DFT results

With r²SCAN with the gap of G₀W₀@r²SCAN, with independent particles, we obtain for Mg3V2O8 in Cmce (gap: G0W0, wavelength: 193, period: 100, width: 30, height: 150) a film's refractive index n at 193 nm of 2.77 and a film's extinction coefficient k at 193 nm of 0.79.
Calculations on cubic double perovskite WZnBa$_{2}$O$_{6}$ with r²SCANh yield a calculated band gap of 4.3 eV.
With r²SCAN+rVV10, we obtain for La$_{2}$BaO$_{4}$(001) in #62 a surface energy of 0.8 J/m2.
Calculations on Pt$_{6}$B in #15 with r2SCAN meta-GGA yield a plasma energy in r2SCAN of 5.81 eV, a resistivity at 300 K of a square wire 8 nm wide in r2SCAN of 22.2 μΩ cm, a phonon-limited resistivity at 77 K by Ziman's formula in r2SCAN of 3.34 μΩ cm, a Drude lifetime of the electrons at 300 K of 9.4 fs, a rise of the phonon-limited resistivity with temperature at 300 K in r2SCAN of 0.347 % per K and a ratio of the highest to the lowest resistivity by direction in r2SCAN of 1.24.